DFT results

Within DFT (LDA), Mo3S2SeTe3 (space group No. 8) is found to have a direction-averaged hole mass mh (harmonic mean) of 1.094 m_0.

BaSr3O8 (space group No. 71) was studied in SOGGA (remark: doubtful), where its direction-averaged hole mass mh (harmonic mean) equals 2.560 m_0.

A sheet of CuAsF5 (space group C2/c) (1 layer) was studied in rVV10 (remark: not the ground state), where its direction-averaged hole mass mh (harmonic mean) equals 1.588 m_0 and its largest atomic spin magnetic moment equals 0.724 μ_B.

MgCd2Zn2Se5 (space group No. 160) was studied in DFT (r2SCAN), where its direction-averaged hole mass mh (harmonic mean) equals 0.388 m_0.

Mg2Cd4Se3S2Te (space group No. 8) was studied in DFT-PBEsol, where its direction-averaged hole mass mh (harmonic mean) equals 0.320 m_0 and its ΔH_mix relative to Mg2Cd4Se5Te (Cm) and Mg2Cd4S5Te (Cm) equals -2.665 meV atom⁻¹.

Ag2CdSiSSe3 (space group No. 8) was studied in r²SCAN+D3(BJ)-ATM, where its direction-averaged hole mass mh (harmonic mean) equals 0.740 m_0.

Within DFT-PBEsol, CsKRb2Ca4As4 (space group No. 107) is found to have a direction-averaged hole mass mh (harmonic mean) of 1.136 m_0, an arithmetic mean of the Voigt and Reuss shear moduli of 10.85 GPa, an aggregate Young's modulus Y (VRH) of 28.08 GPa, a highest zone-center phonon frequency of the computed cell of 247.4 cm⁻¹, a median photon energy hν for optical transitions of 3.627 eV and a ΔH_mix relative to CsRbCa2As2 (P4mm) and KRbCa2As2 (P4mm) of 0.485 meV atom⁻¹.

La2PbI2 (space group No. 166) was studied in r²SCAN+D3(BJ), where its direction-averaged hole mass mh (harmonic mean) equals 0.669 m_0.